Crystal & Symmetry & Theory & one-dimensional rms displacement of Cu atoms at 298 K [angstrom] & one-dimensional rms displacement of Zn atoms at 298 K [angstrom] & one-dimensional rms displacement of Si atoms at 298 K [angstrom] & one-dimensional rms displacement of Se atoms at 298 K [angstrom] & one-dimensional rms displacement of S atoms at 298 K [angstrom] \\
\hline
Cu₂ZnSiSeS₃ & Cm, #8 & DFT (r2SCAN) & 0.119 & 0.106 & 0.081 & 0.089 & 0.088 \\